| formula | space group | system | functional | remark | result | measured |
|---|---|---|---|---|---|---|
| Cd5SnS5Se | Cm, no. 8 | - | GGA-PBEsol | - | mean electron effective mass 0.35 electron masses | - |
| SnO | P63mc, no. 186 | fixed PbO cell | rev-vdW-DF2 | - | computed band gap 1.38 eV | unstrained SnO (P4/nmm): band gap 0.7 eV (indirect, approximate) |
| MnFe6 | C2/m, no. 12 | - | DFT-LDA | not the ground state | net magnetic moment 0.00 μB per atom | - |
| L10 TiIr | - | -1.6% [001] uniaxial strain | HSE12s+SOC | - | density of states within about 0.2 eV of the Fermi level 0.616 states/eV per atom; mean Fermi velocity 5.321 10⁵ m/s; uniaxial stress, positive in tension -4.834 GPa | - |
| Ga7P6Sb | R3m, no. 160 | - | r2SCAN meta-GGA | - | formation energy -0.43 eV per atom | - |
| ScCoBC | Pm, no. 6 | ordered Pm structure with 33% unlike-atom pairs | MACE-MPA-0 (machine-learned potential) | - | energy relative to the Pmm2 order -22.04 meV/atom | - |
| AgCu2AsSe3S | Cm | - | HSE06 hybrid DFT | doubtful: it includes the strain energy of another functional's geometry | formation energy -0.22 eV per atom | - |
| CuGa2SbS2 | I-4m2, no. 119 | - | GGA-PBEsol | - | volume 21.6 Å³ per atom | - |
| Sn3Ge2 | Cm | +1.2% shear strain between [100] and [010] | DFT-LDA | - | density of states within about 0.2 eV of the Fermi level 0.427 states/eV per atom | - |
| ZnHgSSe | P3m1, no. 156 | ε_biax = -1.5% in the (10-10) plane | GGA-PBEsol | without LO-TO splitting | highest zone-center phonon frequency 305 cm⁻¹ | - |
| Al2NP | R3m, no. 160 | P = 4 GPa | SCAN | - | volume 14.5 Å³ per atom | - |
| Pd3Co2 | Cmmm, no. 65 | - | GGA-PBEsol | - | longitudinal speed of sound in a polycrystal 5.289 km/s; transverse speed of sound in a polycrystal 2.627 km/s; elastic Debye temperature 371.8 K | - |
| Hg2ZnTe3 | I4/mmm, no. 139 | - | r²SCAN+D3(BJ) | - | density of states within about 0.2 eV of the Fermi level 0.454 states/eV per atom | - |
| SbS2 | C2/m | - | HSE06+D3 | - | computed band gap 1.64 eV | - |
| WMoSSe3 | P21/m, no. 11 | - | GW (G0W0@PBE) | - | computed band gap 1.24 eV | - |
| orthorhombic SiSe2 | Ibam | +3% biaxial strain in the (001) plane | DFT-LDA | doubtful: it relaxed to a cell whose proportions differ from the given one's by over 8% | computed smallest direct gap 1.514 eV | - |
| MgGd2FeO6 | C2/m, no. 12 | P = 6 GPa | optPBE-vdW | - | density of states within about 0.2 eV of the Fermi level 0.509 states/eV per atom; spin polarisation near the Fermi level -100 %; largest spin moment on one atom 6.775 μB | - |
| KBiTi2O6 | R3 | - | HSE06+BSE | - | binding energy of the lowest direct exciton 0.583 eV; energy of the lowest bright exciton 3.707 eV; reflectance at 589 nm 18.31 %; refractive index at 589 nm 2.496 | - |
| C16H11BrO | P21/c | - | r²SCAN+D3(BJ) | doubtful: the cell isn't fully relaxed | computed smallest direct gap 2.073 eV | - |
| Sr2Bi2O7 | C2/m, no. 12 | - | r2SCAN meta-GGA | - | density 5.451 g/cm³; mean distance to the nearest neighbour 2.081 Å; lattice constant a 7.261 Å; lattice constant b 10.64 Å; lattice constant c 5.682 Å; β of the conventional cell 101.8 ° | - |
| ScSnCl5 | Immm, no. 71 | - | WC | - | hole mass (harmonic mean over directions) 0.698 m_e | - |
| ZrO2 | Pca21 | -3% biaxial strain in the (010) plane | r2SCAN meta-GGA | - | mean electron effective mass 1.63 electron masses | - |
| C22H12S4 | P-1, no. 2 | - | r²SCAN+rVV10 | doubtful: the cell isn't fully relaxed | mean electron effective mass 3.28 electron masses | - |
| Ag2CdSnSe4 | Ama2 | - | r2SCAN meta-GGA | - | volume 28.3 Å³ per atom | - |